We ran r2SCAN+rVV10 on Sb$_2$Si$_2$Y$_5$ in #64 and found that its formation energy per atom is -1.09 eV/atom.